Within HISS + transition-state theory with r²SCAN prefactors, interstitial Cl in amorphous In-Ga oxide (In:Ga = 1:5) (mean over sites) (remark: a learned potential made the glass; not checked against measurements; a lower hop is often missed; one hop doesn't show how mobile it is) is found to have a log₁₀ of the minimum-barrier Cl site-to-site hop rate (per s), charge -1, at 100 °C of -5.3, a log₁₀ of the minimum-barrier Cl site-to-site hop rate (per s), charge -1, at 250 °C of -0.1 and a log₁₀ of the minimum-barrier Cl site-to-site hop rate (per s), charge -1, at 400 °C of 2.8.

Within DD-PBE0 + transition-state theory with r²SCAN prefactors, oxygen interstitial (O_i) in a-In-Ga-Zn-O with In:Ga:Zn = 5:1:3 (averaged across sites) (remark: a learned potential made the glass; not checked against measurements; it may sooner change its charge at most sites; a lower hop is often missed) is found to have a log10 of the O-O bond-switching rate per second to another O pair over the lowest barrier, charge 0, T = 100 °C of -6.6, a log10 of the O-O bond-switching rate per second to another O pair over the lowest barrier, charge 0, T = 250 °C of -1.0 and a log10 of the O-O bond-switching rate per second to another O pair over the lowest barrier, charge 0, T = 400 °C of 2.1.